Calculated properties

Cd2SSe (P3m1), +3% biaxial strain in the (11-20) plane, other dimensions held / PBE / calculated band gap: 0.43 eV
In2TaNbP4Cl4, sheet / HSE06@PBE / calculated band gap: 0.74 eV
monoclinic ZrMo2IrSi4 (Pm, No. 6) / PBEsol / calculated band gap: 0.00 eV
hexagonal Ge3Si3N8 (P-6, No. 174), [0001] axis strained uniaxially by +1% / HSE06@PBE / calculated band gap: 4.30 eV
ZnWO4 (P2/c) / revPBE / calculated band gap: 2.81 eV
Bi2Al4O9 (Pbam) / HSE06@PBE / calculated band gap: 3.99 eV
orthorhombic TbNiSi2 (Cmcm, No. 63), same cell size and shape as LaNiSi2 / PBE / calculated band gap: 0.00 eV
monoclinic Mo4S5Se3 (Pm, No. 6), Pm ordering, 35% unlike pairs / GW (G0W0 from PBEsol) / calculated band gap: 1.08 eV
lead dichloride (PbCl2), sheet, same cell size and shape as PbBr2 / HSE06@PBE / calculated band gap: 3.95 eV
β-caesium chloride / PW91 / calculated band gap: 5.07 eV; vs experiment: CsCl (CsCl type, Pm-3m): band gap = 8.3 eV (mostly low-temperature values)
tetragonal gallium orthoniobate (GaNbO4) (P-4m2, No. 115) / GW (G0W0 from PBE) / calculated band gap: 3.56 eV
tetragonal chromium mononitride (CrN) (I4/mmm, No. 139), [001] axis strained uniaxially by -1% / r²SCAN+rVV10 / calculated band gap: 0.00 eV